Simulation summary

Calculations on a •O≡Hf3 center near the interface of a-HfO2 with single-layer MoS2 (within non-crystalline HfO2, 2.0 Å from interface no. 1) with TASK (remark: one site in one model; the glass itself may hold the carrier; the carrier is trapped on other atoms nearby; the same calculation in HSE06 missed its lab check) yield a Fermi level at the 0/-1 charge-state crossover, relative to the monolayer MoS2 VBM of 0.03 eV.

Calculations on interstitial H near the interface of h-BN on monolayer MoS2 (0.5 Å into the h-BN from interface 1, bonded to 1 N at charge +1, bonded to 1 S at charge -1) with TASK (remark: one site in one model; one charge is only metastable; includes a wider rearrangement of the stack; not converged with the cell's size; the same calculation in HSE06 missed its lab check) yield a Fermi level at the +1/-1 charge-state crossover, relative to the monolayer MoS2 VBM of 1.89 eV.

Calculations on an O dangling bond (backed by one Si) near the interface of amorphous SiO2 on monolayer MoS2 (within non-crystalline SiO2, 0.5 Å from interface no. 1) with r2SCAN+rVV10 (remark: one site in one model; a metastable level in HSE06; includes a wider rearrangement of the stack; not converged with the cell's size; the same calculation in HSE06 missed its lab check) yield a Fermi level at the +1/0 charge-state crossover, relative to the monolayer MoS2 VBM of 0.78 eV and a Fermi level at the 0/-1 charge-state crossover, relative to the monolayer MoS2 VBM of 0.57 eV.

Calculations on an O dangling bond (backed by one Al) near the interface of amorphous Al2O3 on monolayer MoS2 (0.3 Å into the amorphous Al2O3 from interface 2) with r2SCAN+rVV10 (remark: one site in one model; a nearby site is lower; a lower state of another sort isn't counted; includes a wider rearrangement of the stack; not converged with the cell's size; the same calculation in HSE06 missed its lab check) yield a Fermi level at the +1/-1 charge-state crossover, relative to the monolayer MoS2 VBM of 1.18 eV.